Ti$_{2}$W$_{2}$Ru (I4/mmm) was studied in RPA@r²SCAN, where its formation energy per atom equals -0.3 eV atom⁻¹. Within r²SCAN+D3(BJ), Au$_{2}$HgGeTe$_{4}$ (I$\bar{4}$2m) (remark: doubtful: it includes the strain energy of another functional's geometry) is found to have a formation energy per atom of 0.0 eV atom⁻¹. Within GGA-PBEsol, bismuth orthotantalate (P2/c) is found to have a formation energy per atom of -2.3 eV atom⁻¹. LaWN3 (P21/m) was studied in PET-MAD-S 1.6 (machine-learned potential), where its formation energy per atom equals -1.2 eV atom⁻¹. Within LDA, Ca2IrPtN2 (Pmmm) is found to have a formation energy per atom of -0.9 eV atom⁻¹. Within OFR2, BeCd$_{2}$Zn$_{5}$Te$_{8}$ (R3m) (remark: doubtful: it includes the strain energy of another functional's geometry) is found to have a formation energy per atom of -0.4 eV atom⁻¹. Within MS0, niobium disilicide (Cmcm) is found to have a formation energy per atom of -0.2 eV atom⁻¹. Measurements on NbSi2 (P6222) find a formation enthalpy of -32.1 kcal/mol (298 K). NaLa2TaSO5 (Pc) was studied in BEEF-vdW (remark: doubtful: it includes the strain energy of another functional's geometry), where its formation energy per atom equals -2.9 eV atom⁻¹. Within r²SCAN, Ti$_{3}$MnAu$_{8}$ (Immm) is found to have a formation energy per atom of -0.4 eV atom⁻¹. CuGeNS (P6$_{3}$mc) was studied in HSE (remark: doubtful: it includes the strain energy of another functional's geometry), where its formation energy per atom equals 0.7 eV atom⁻¹. Mg2SeI2 (P-3m1) was studied in r²SCAN+D4, where its formation energy per atom equals -1.5 eV atom⁻¹. ZnAsS (Pmn2$_{1}$) was studied in r²SCAN, where its formation energy per atom equals -0.3 eV atom⁻¹. IrCu2Al3 (Cmmm) was studied in HSE, where its formation energy per atom equals -0.5 eV atom⁻¹. Li$_{2}$CdGeS$_{2}$Se$_{2}$ (C2) was studied in GGA-PBEsol, where its formation energy per atom equals -0.8 eV atom⁻¹. Within OFR2, BaMgAs$_{2}$ (P$\bar{6}$m2) is found to have a formation energy per atom of -0.8 eV atom⁻¹. Within vdW-DF2, NbV$_{3}$C$_{4}$ (Pmmm) is found to have a formation energy per atom of -0.4 eV atom⁻¹. Nb$_{3}$VGa$_{2}$C$_{2}$ (P3m1) was studied in HSE (remark: doubtful: it includes the strain energy of another functional's geometry), where its formation energy per atom equals -0.6 eV atom⁻¹. AlIn$_{2}$As$_{3}$ (P6$_{3}$22) was studied in PET-OMAD-S (machine-learned potential), where its formation energy per atom equals 0.0 eV atom⁻¹. Within PET-OMat-S (machine-learned potential), Mn3Ir (Pm-3m) is found to have a formation energy per atom of -0.2 eV atom⁻¹. Rb$_{5}$NaO$_{2}$Te (P4/mmm) was studied in WC (remark: doubtful: it includes the strain energy of another functional's geometry), where its formation energy per atom equals -1.0 eV atom⁻¹. Within PET-OMat-S+D3(BJ) (machine-learned potential), Zn$_{6}$Te$_{5}$S (Cm) is found to have a formation energy per atom of -0.4 eV atom⁻¹. YGaCO (R$\bar{3}$m) was studied in r²SCAN-L (remark: doubtful: it includes the strain energy of another functional's geometry), where its formation energy per atom equals -1.5 eV atom⁻¹. TlO (I4/mmm) was studied in PBEsol+D3, where its formation energy per atom equals -0.7 eV atom⁻¹. Within HSE, Au$_{8}$Mn$_{3}$Cu (C2/m) is found to have a formation energy per atom of -0.2 eV atom⁻¹. In$_{2}$Ga$_{4}$AsP$_{3}$Bi$_{2}$ (C2) was studied in r²SCAN, where its formation energy per atom equals -0.2 eV atom⁻¹. Mg$_{3}$ZnO$_{2}$S$_{2}$ (C2) was studied in GGA-PBEsol, where its formation energy per atom equals -1.8 eV atom⁻¹. Within r²SCAN+D3(BJ), Hf$_{2}$TiSeS$_{5}$ (Cm) is found to have a formation energy per atom of -1.7 eV atom⁻¹. WNi$_{3}$Cu$_{2}$ (P4/mmm) was studied in PET-OMat-S (machine-learned potential), where its formation energy per atom equals 0.0 eV atom⁻¹. Within GGA-PBEsol, SrCa2Se3 (P-3m1) is found to have a formation energy per atom of -2.0 eV atom⁻¹. strontium aluminum niobate (Fm$\bar{3}$m) was studied in MS-B86bl, where its formation energy per atom equals -2.9 eV atom⁻¹. Within HSE, Ti$_{3}$W$_{5}$ (Pmm2) is found to have a formation energy per atom of 0.1 eV atom⁻¹. Within SCAN, Ga$_{2}$Al$_{3}$Sb$_{3}$As$_{2}$ (Imm2) (remark: doubtful: it includes the strain energy of another functional's geometry) is found to have a formation energy per atom of -0.3 eV atom⁻¹.